First-principles data

We ran rev-vdW-DF2//r²SCAN+rVV10 on the removal of one surface atom as AlF2(g) on Al(110) + 4.4 F/nm² (adsorbed on the bare surface) (in-plane supercell area: 0.90 nm2) (remark: not checked against measurements; a rebuilt layer, which a real surface needn't reach; an upper bound) and found that its removal energy (at the easiest site found, with any ligands taken from the surface) is 3.36 eV.

We ran optB88-vdW//rev-vdW-DF2 on NH3/Ru(0001) (periodic surface cell of 1.02 square nanometres) and found that its mean adsorption energy per adsorbate (negative if bound) (1.0 per nm²) is -1.17 eV, its mean adsorption energy per adsorbate (negative if bound) (2.0 per nm²) is -1.09 eV, its mean adsorption energy per adsorbate (negative if bound) (2.9 per nm²) is -1.03 eV, its mean adsorption energy per adsorbate (negative if bound) (3.9 per nm²) is -0.97 eV, its mean adsorption energy per adsorbate (negative if bound) (4.9 per nm²) is -0.85 eV and its mean adsorption energy per adsorbate (negative if bound) (5.9 per nm²) is -0.78 eV.

When interstitial O in amorphous In-Ga-Zn oxide (In:Ga:Zn = 5:1:3) (at a site where it rests at charge 0 as a peroxide ion, with O bonded to In at 2.15 Å, In at 2.15 Å, Ga at 2.33 Å, and O bonded to Ga at 1.91 Å, In at 2.51 Å) is calculated with HSE06 (remark: a learned potential made the glass; not checked against measurements, and a related check on crystals missed; the RPA puts such levels lower in energy; one site in one model), the transition level below conduction band (0/-2) is 0.70 eV.

When the etch step (*Si)2(*SiH)SiH + HF(g) → (*Si)2SiHF + *SiH2 (HF breaking the Si-Si dimer bond) on Si(100)-(2×1), with one H on each dimer atom (1.18 nm² cell) is calculated with r²SCAN+rVV10 (remark: this method missed its lab check on barriers), the activation barrier (from the adsorbed state) is 1.55 eV, the transition-state energy (relative to the separated reactants) is 1.32 eV, the reverse barrier is 2.58 eV and the overall barrier (largest rise from any state to a later one) is 1.55 eV.

We ran PBEsol on r²SCAN+rVV10 geometries on a vacuum-separated HfO2 (101) slab containing 5 cation planes and constructed from the tetragonal structure (space group P42/nmc) (indexed with a = 3.6 Å, b = 3.6 Å, c = 5.2 Å, no adsorbates) (remark: not checked against measurements) and found that its energy of the crystal that it was cut from relative to the bulk monoclinic (P21/c) phase is 134.8 meV per cation.

When the N dopant at the O site of amorphous In-Ga-O with cation ratio In:Ga = 2:1 (charge -1, as a nitride ion, with N bonded to Ga at 1.89 Å, Ga at 1.92 Å, In at 2.04 Å) is calculated with r2SCAN (remark: a learned potential made the glass; in a larger cell the conduction band may take its electrons), the highest harmonic wavenumber of the defect's atoms, with the host held is 694 cm-1 and the Bader charge of that N is -1.52 e.

We ran B2GP-PLYP-D3(BJ)//ωB97X-D3(BJ) on the gas-phase dissociative ionization e⁻ + RuCpMe(CO) → RuCp(CO)⁺ + CH3 + 2 e⁻ (remark: not checked against measurements) and found that its thermochemical threshold energy at 0 K is 8.97 eV.

When a C atom (bonded to 2 O and C) of intact adsorbed CF3COOH on hydroxylated α-Al2O3(0001), with 15.3 bridging OH per nm² (coverage 0.73 per nm²) is calculated with HSE06 ΔSCF on r²SCAN+rVV10 geometries (remark: not checked against measurements; partly dissociated, with a bond stretched by over 18%; less sure, as electrons probably drifted into a level that the hole pulls down), the core-level C 1s binding-energy shift (relative to C bonded to 2 O and C in gaseous CF3COOH) is -2.80 eV.

We ran PBEsol on Ga on Zn's site next to a vacancy of Zn in wurtzite ZnO (P63mc) (in the lowest form on its migration path) (remark: a rival form or path lies close; not checked against measurements) and found that its relaxation volume (charge -1, Fermi level at the valence band top) is -0.8 Å³ and its relaxation volume (charge -1, Fermi level at the conduction band bottom) is -2.4 Å³.

When the gas-phase dissociative ionization e⁻ + PCl2(OEt) → PCl(OEt)⁺ + Cl + 2 e⁻ is calculated with B2GP-PLYP-D3(BJ)//ωB97X-D3(BJ) (remark: not checked against measurements), the thermochemical threshold energy at 0 K is 10.80 eV.

We ran ωB97X-D3(BJ) on gaseous SnCl4(NMe3)⁻ (doublet, anion of: tetrachloro(trimethylamine)tin) and found that its highest Hirshfeld spin population on one Cl atom is 0.19 and its Hirshfeld spin population on the trimethylamine ligand is 0.08.

When OH⁻-mediated Si–O cleavage of SiF3-OGe(OH)3, a cluster model of oxidized SiGe, in aqueous solution (3 additional explicit water molecules, 1 M etchant, associative mechanism) is calculated with ωB97M-V/SMD//B3LYP-D4 (remark: this method missed its lab check; the change with temperature is unreliable), the Gibbs energy barrier at 80 °C (largest rise from the reactants or any minimum reached first) is 64.5 kJ/mol and the log10 of the Eyring rate per bond in s⁻¹ (80 °C, 1 mol/L of etchant) is 3.3.

When aqueous [Ga(C2H3N3)(OH)(H2O)4]²⁺ (octahedral, singlet, ligand bound by 1 ring N, protonated at ring N; ligand, in any protonation state: 1,2,4-triazole) is calculated with ωB97M-V/SMD//B3LYP-D4 with no outer waters, the Wiberg bond order from Ga to the ligand's ring N is 0.44, the Wiberg bond order from Ga to hydroxide is 0.68, the lowest Wiberg bond order from Ga to water is 0.35 and the highest Wiberg bond order from Ga to water is 0.36.

We ran r2SCAN on an O atom (bonded to 1 In and 2 Ga; 3.95 Å from the defect) at an O vacancy (charge 0; the missing O was bonded to 1 In and 2 Zn; nearest metals Zn at 1.7 Å, Zn at 1.7 Å, In at 2.5 Å, Ga at 3.6 Å and Zn at 3.6 Å) in amorphous InGaZnO4 (cooled at 270 K/ps) (remark: not checked against measurements; a learned potential made the glass; with the core hole its sign may differ) and found that its initial-state O 1s binding-energy shift (relative to its element's mean in the defect-free film) is -0.33 eV and its initial-state O 1s binding-energy shift (relative to the same atom without the defect) is -0.12 eV.

We ran rev-vdW-DF2 on CH2NH2 adsorbed on Ru/Si-terminated CsCl-type RuSi(110) (remark: this method missed its lab check) and found that its formation energy (against CH4(g), NH3(g) and H2(g)) is 0.63 eV.

We ran r2SCAN on W_Ca in fluorite CaF2 (remark: the spin is unsure) and found that its local moment on the W atom (charge +2, in its PAW sphere) is 1.82 μB and its local moment on the W atom (charge +1, in its PAW sphere) is 2.69 μB.

We ran RPBE//r²SCAN+rVV10 on the reaction AsH3(g) → AsH2* + H* (dissociative adsorption) at the two atoms of one dimer (bare As and bare As) on pristine GaAs(001) c(4×4)β (site: central dimer of a block, cell area: 1.28 nm²) (remark: r2SCAN+rVV10 missed its lab check on barriers; other bonds change too) and found that its reverse barrier is 0.41 eV.

When scission of surface-bound CH2CH into surface-bound CH2 and CH on Ir(211) is calculated with r²SCAN+rVV10//rev-vdW-DF2 (remark: the same calculation in rev-vdW-DF2 missed its lab check), the activation barrier from the adsorbed reactant is 1.18 eV.

When Zn and Si co-doped wurtzite AlN (12.5% and 12.5% of cation sites, respectively) (zero pressure, one Al36Zn6Si6N48 SQS) is calculated with HSE06 on r²SCAN+rVV10 geometries (remark: this method missed its lab check), the theoretical band gap (counting any defect levels) is 4.08 eV.

When Sc,Ta co-doped antipolar orthorhombic Pbca HfO2 with 12.5% Sc and 12.5% Ta on the cation sites (zero pressure, one Hf24Sc4Ta4O64 SQS) is calculated with PBEsol (remark: not checked against measurements), the energy relative to the polar Pca21 phase is -16.1 meV per formula unit.

We ran RPBE//rev-vdW-DF2 on an adlayer of atomic F on N/Ti-terminated TiN(100) (1.07 nm² cell) (remark: not checked against measurements; the surface itself rearranges; at best metastable in rev-vdW-DF2; may be far too high, as forms that rebuild the surface were set aside) and found that its mean formation energy per adsorbate (16.8 per nm², against F2(g)) is -3.01 eV.

We ran r2SCAN on an extra In atom in amorphous Al2O3 (charge 0, mean over cells' lowest sites) (remark: a learned potential made the glass) and found that its Bader charge of In is 0.22 e and its net spin moment is 1 μB.

We ran transition-state theory on r²SCAN+rVV10 on the reaction O-H* + Hf(NMe2)4 → O-Hf(NMe2)3* + HNMe2 (Hf(NMe2)4 = tetrakis(dimethylamido)hafnium) at a full inhibitor layer of acetic acid (bound by AcOH + OH* → C2H3O2* + H2O; 3.9 per nm²), less one molecule per cell, on amorphous Ta2O5 with 4.7 OH per nm² (1.27 nm² cell, gas at 10 Pa) (remark: not checked against measurements; from a constrained structure, not a true saddle; one patch of a glass that a learned potential made; the slab has a lower form; with estimated vibrations) and found that its log10 of the reverse rate constant in s⁻¹ (250 °C) is 5.4 and its log10 of the reaction probability per collision (250 °C) is 0.0.

We ran PBE0-D3(BJ)//ωB97X-D3(BJ) on the gas-phase dissociative ionization e⁻ + AlH3(thf) → AlH2(thf)⁺ + H + 2 e⁻ (thf: tetrahydrofuran) (remark: not checked against measurements) and found that its thermochemical threshold energy at 0 K is 8.61 eV.